DFT results

r²SCAN+rVV10 gives Cd8Te7S [F-43m] a density of 5.68 g/cm³, an energy above competing phases of 19 meV/atom and a cohesive energy of 2.47 eV/atom.
r²SCAN+rVV10 gives AgCuTiTe3 [C2/m] a density of 6.79 g/cm³, an energy above competing phases of 37 meV/atom and a cohesive energy of 3.72 eV/atom.
r2SCAN gives SrCu4Si3 [P4/mmm] a density of 5.57 g/cm³, an energy above competing phases of 94 meV/atom, a cohesive energy of 4.12 eV/atom and a states at Fermi level of 0.39 per eV per atom.
r²SCAN+rVV10 gives Tl2Hg3Te4 [C2/c] a density of 8.72 g/cm³, an energy above competing phases of -18 meV/atom and a cohesive energy of 2.12 eV/atom.
r2SCAN predicts that NaInS2 [R-3m] has a density of 3.99 g/cm³, an energy above competing phases of -72 meV/atom and a cohesive energy of 3.45 eV/atom.
r²SCAN+rVV10 predicts that Sc3PbC [Pm-3m] has a density of 6.31 g/cm³, an energy above competing phases of -55 meV/atom, a cohesive energy of 5.53 eV/atom and a states at Fermi level of 0.51 per eV per atom.
r²SCAN+rVV10 predicts that bismuth selenite [P21/c] has a density of 6.32 g/cm³, an energy above competing phases of -50 meV/atom and a cohesive energy of 3.88 eV/atom.
r2SCAN predicts that Zr2Be2Hg [Cmmm] has a density of 8.10 g/cm³, an energy above competing phases of 13 meV/atom, a cohesive energy of 4.17 eV/atom and a states at Fermi level of 0.44 per eV per atom.
r²SCAN+rVV10 predicts that shandite Rh3Sn2S2 (spin polarization neglected) has a density of 8.26 g/cm³, a cohesive energy of 4.94 eV/atom and a states at Fermi level of 0.755 per eV per atom. In the lab, Rh3Sn2S2 (trigonal, R-3m) shows a density of 8.243 g/cm³ (X-ray density).
r2SCAN gives MgMnSi [P4/nmm] a density of 3.56 g/cm³, an energy above competing phases of 33 meV/atom, a cohesive energy of 3.45 eV/atom and a states at Fermi level of 0.39 per eV per atom.
optB86b-vdW gives Ba2AuBi [Fm-3m] a density of 8.04 g/cm³ and an energy above competing phases of -2 meV/atom.
r²SCAN+U gives RaSrCu2O4 [P4/mmm] a density of 7.17 g/cm³ and an energy above competing phases of 51 meV/atom.
r2SCAN predicts that hexagonal zirconium monoxide has a density of 6.92 g/cm³, an energy above competing phases of -42 meV/atom, a cohesive energy of 7.17 eV/atom and a states at Fermi level of 0.02 per eV per atom.
r2SCAN gives La16Ni8O33 [I-4] a density of 7.06 g/cm³, an energy above competing phases of 11 meV/atom, a cohesive energy of 6.34 eV/atom and a states at Fermi level of 0.01 per eV per atom.
r2SCAN predicts that Li2Cu5Zn5 [C2/m] has a density of 7.29 g/cm³, an energy above competing phases of 43 meV/atom, a cohesive energy of 2.60 eV/atom and a states at Fermi level of 0.26 per eV per atom.
r2SCAN gives NiMnSc2O6 [P21/c] a density of 5.10 g/cm³, an energy above competing phases of 23 meV/atom and a cohesive energy of 6.08 eV/atom.